HSE run on α-GeSe (Pnma), interstitial Pt (remark: this charge state isn't settled) finished: nearest-neighbour distance dNN of Pt (neighbour: Ge), charge +2 = 2.40 angstrom, nearest-neighbour distance dNN of Pt (neighbour: Se), charge 0 = 2.39 angstrom